r2SCAN gives neutral interstitial N in ZrFe10Si2 (C2/m, no. 12) (supercell size: 26 atoms) a density of states N(E) averaged over approximately E_F ± 0.4 eV of 0.540 states/eV per atom, a spin polarisation of the electronic states near the Fermi level of -15.44 %, a M_tot per cell of 46.72 μB and a maximum site-projected spin moment of 2.829 μB.